We ran rev-vdW-DF2 on the reaction Sc(cyclo[C(CH2)CHCHCHCH])* → Sc* + cyclo[C(CH2)CHCHCHCH]* on Al/Sc-terminated Al3Sc(111) precovered with 12.1 N per nm² (in-plane cell area 1.16 nm²) (remark: the layer has a lower arrangement that the search missed; the surface itself rearranges; counts from the reactant's rearranged layer; the top may be too high, as its layer is in a higher form than the reactant's; may include a further rebuilding of the surface) and found that its Sc-C distance in the transition state (breaking bond) is 2.70 Å, its magnitude of the transition state's imaginary frequency (rigid slab) is 58 cm-1, its net Bader charge on the adsorbate in the transition state is 0.01 e and its zero-point correction to the forward barrier is -0.05 eV.